First-principles data

[rev-vdW-DF2] OH-terminated α-cristobalite SiO2(101) with 4.9 single Si-OH groups per nm², band of the Si-O stretch of O bonded to Hf and Si (one mode per cell) at the reacting site before the step O-Hf(C5H5)(OH)2* + H2O → O-Hf(OH)3* + CpH (earlier: HfCp(NMe2)3 binds at O-H and loses NMe2 as HNMe2, then H2O replaces the grafted group's NMe2 with OH, releasing HNMe2 (twice)), 1.6 nm² cell (remark: such values missed their lab check in r2SCAN+rVV10): harmonic wavenumber = 1029 cm-1
[r²SCAN+rVV10] hydroxylated m-HfO2(001) (7.6 μ-OH per nm²), band of the O-H stretch of hydrogen-bonded OH bonded to two Hf (the higher in wavenumber of 2 such; one mode per cell) at the reacting site after the step O-H* + MoO2Cl2 → O-MoO2Cl* + HCl, 1.1 nm² cell (remark: such values missed their lab check in r2SCAN+rVV10; the product may have lower forms): harmonic wavenumber = 3346 cm-1, harmonic wavenumber with D in place of H = 2437 cm-1
[HSE06 at r²SCAN's lattice] 4H-SiC, B_Si–Ga_Si pair, 4H polytype, charge -1, C1 symmetry, local vibrational mode: the 3rd highest of 3, in a phonon gap (remark: its lab check passed, but had no case like this): harmonic wavenumber (96-site cell, one k-point) = 657 cm-1
[DFT-PBEsol] GaN(10-10) with all Ga on-top sites singly occupied by NH2 and all N on-top sites by H, band of the Ga-N stretch of NH2 bonded to Ga (2 modes per cell) at the reacting site before the step N-H* + SiMe3(NMe2) → N-SiMe3* + HNMe2, 1.0 nm² cell: harmonic wavenumber (intensity-weighted mean) = 579 cm-1
[rev-vdW-DF2] bare Ru(0001), band of the rock of CH3 bonded to Ru and Si (the 2nd highest in wavenumber of 3 such; one mode per cell) at the reacting site before the step SiMe3* → SiMe2* + Me* (earlier: SiMe3(NMe2) dissociates at its bond to NMe2), 1.0 nm² cell (remark: such values missed their lab check in r2SCAN+rVV10): harmonic wavenumber = 753 cm-1
[DFT-PBEsol] GaAs(110) with all Ga on-top sites singly occupied by OH and all As on-top sites by H, band of the antisymmetric Si-C stretch of CH3 bonded to Si (mixed with the rock of CH3 bonded to Si; 2 modes per cell) at the reacting site after the step O-H* + SiMe3(NMe2) → O-SiMe3* + HNMe2, 1.4 nm² cell (remark: the product may have lower forms): harmonic wavenumber (intensity-weighted mean) = 657 cm-1
[r²SCAN+rVV10] bare Rh(111), band of the Rh-C stretch of C bonded to Ni, O and Rh (mixed with the skeletal bend at Ni bonded to three C and three Rh; one mode per cell) at the reacting site after the step Ni(CO)4 → Ni(CO)3* + CO*, 1.0 nm² cell (remark: such values missed their lab check in r2SCAN+rVV10; the product may have lower forms): harmonic wavenumber = 451 cm-1
[DFT-PBEsol] hydroxylated α-Al2O3(0001), with 15.3 bridging OH per nm², band of the antisymmetric Hf-O stretch of O bonded to two Al and Hf (mixed with the skeletal bend at Al bonded to six O; one mode per cell) at the reacting site before the step O-H* + (O)2HfCl2* → (O)3HfCl* + HCl (earlier: HfCl4 binds at O-H and loses Cl as HCl, then the grafted group loses Cl as HCl to another O-H), 1.4 nm² cell (remark: such values missed their lab check in r2SCAN+rVV10; less sure, as it couples to atoms that were held): harmonic wavenumber = 751 cm-1